Computed values

formula; space group; method; remark; result; measured
C12A7; I-4; r2SCAN+D3; -; enthalpy of formation -3.32 eV atom⁻¹; Ca12Al14O33 (I-43d): formation enthalpy -19414 kJ/mol (298 K)
cesium hexafluorohafnate; P-3m1; HSE06; without LO-TO splitting; maximum zone-center phonon frequency (no LO-TO splitting) 579 cm-1; -